compound  symmetry  method  result
VNi2AlO6  R3  BLYP  calculated energy band gap 0.46 eV
GeBi3SbTe7  P3m1  LDA  me* 0.13 m₀